With LDA, we obtain for Hg₃Pb₄S₃Se₄ (space group R3m) (remark: doubtful: it includes the strain energy of another functional's geometry) a formation energy from the elements of -0.5 eV per atom.
With PBEsol, we obtain for CoPd₂Ge₄ (space group C2/m) a formation energy from the elements of -0.3 eV per atom.
With OFR2, we obtain for VRe₇ (space group P4/mmm) a formation energy from the elements of 0.1 eV per atom.
Calculations on Pb2Y2ZnW2O12 (space group R-3) with PBEsol yield a formation energy from the elements of -2.3 eV per atom.
With PBEsol, we obtain for BaCaF2 (space group R-3m) a formation energy from the elements of -2.9 eV per atom.
Calculations on Hf₅IrIn₄ (space group P4/mmm) with PET-OMat-S (machine-learned potential) yield a formation energy from the elements of -0.3 eV per atom.
With HSE06, we obtain for NiAs-type IrSb (remark: doubtful: it includes the strain energy of another functional's geometry) a formation energy from the elements of -0.3 eV per atom.
With mBEEF, we obtain for ordered Ga₀.₅Al₀.₅Se₀.₈₇₅S₀.₁₂₅ (space group P3m1) (remark: doubtful: it includes the strain energy of another functional's geometry) a formation energy from the elements of -0.7 eV per atom.
Calculations on CaScAu2Ge2 (space group P-3m1) with HSE06 (remark: doubtful: it includes the strain energy of another functional's geometry) yield a formation energy from the elements of -0.7 eV per atom.
With r²SCAN+D3(BJ), we obtain for Ti₆PdSn (space group P3) a formation energy from the elements of -0.4 eV per atom.
Calculations on ordered GaAs₀.₂₅Sb₀.₇₅ (space group I-42m) with HSE06 yield a formation energy from the elements of -0.3 eV per atom.
With r²SCAN+rVV10, we obtain for HfNi4Au (space group F-43m) a formation energy from the elements of -0.4 eV per atom.
With SevenNet-l3i5 (machine-learned potential), we obtain for Ti3Si (space group Fm-3m) a formation energy from the elements of -0.4 eV per atom.
Calculations on In₂Al₄N₃As₃ (space group P3m1) with HSE06 (remark: doubtful: it includes the strain energy of another functional's geometry) yield a formation energy from the elements of -0.3 eV per atom.
Calculations on CoGaAl₂ (space group Cmcm) with PBEsol yield a formation energy from the elements of -0.3 eV per atom.
With LDA, we obtain for TaCo₇ (space group Fm-3m) (remark: doubtful: it includes the strain energy of another functional's geometry) a formation energy from the elements of 0.0 eV per atom.
Calculations on Sr₄Ti₄O₁₁ (space group Amm2) with TPSS (remark: doubtful: it includes the strain energy of another functional's geometry) yield a formation energy from the elements of -3.1 eV per atom.
Calculations on Ba₂CaMgCd₂Bi₂As₂ (space group Cm) with PET-MAD-S 1.6 (machine-learned potential) yield a formation energy from the elements of -0.9 eV per atom.
With rVV10, we obtain for ZrSnPt3Se10 (space group P3m1) a formation energy from the elements of -0.5 eV per atom.
With PBEsol+D3(BJ), we obtain for AgCuSn (space group I4/mmm) a formation energy from the elements of 0.0 eV per atom.
With r²SCAN, we obtain for TiCo4Al3 (space group I4/mmm) a formation energy from the elements of -0.6 eV per atom.
With HSE06, we obtain for ZrPtSi₃ (space group P2/m) a formation energy from the elements of -0.7 eV per atom.
With PET-OMAD-S (machine-learned potential), we obtain for ordered Hf₁.₅Zr₀.₅BiAs (space group P3m1) a formation energy from the elements of -0.7 eV per atom.
Calculations on CdAg₃ (space group Pnma) with SOGGA yield a formation energy from the elements of 0.0 eV per atom.
With HSE06, we obtain for YLu₂Au₃ (space group P4/mmm) (remark: doubtful: it includes the strain energy of another functional's geometry) a formation energy from the elements of -0.9 eV per atom.
Calculations on Sr₄PbSe₅ (space group I4/mmm) with r²SCAN yield a formation energy from the elements of -2.0 eV per atom.
With HSE06, we obtain for In₂Al₄As₃Sb₃ (space group P3m1) a formation energy from the elements of -0.3 eV per atom.
Calculations on TaRh₂Co (space group Ama2) with r²SCAN yield a formation energy from the elements of -0.4 eV per atom.
Calculations on RbKAuAs (space group P21/m) with PBEsol yield a formation energy from the elements of -0.5 eV per atom.
Calculations on W₄Ag (space group I4/m) with rev-vdW-DF2 (remark: doubtful: it includes the strain energy of another functional's geometry) yield a formation energy from the elements of 0.5 eV per atom.
Calculations on ordered La₂Hf₀.₅Zr₀.₅O₅ (space group Amm2) with r²SCAN yield a formation energy from the elements of -3.8 eV per atom.
Calculations on MgTiGe2O7 (space group C2) with HSE06 yield a formation energy from the elements of -2.4 eV per atom.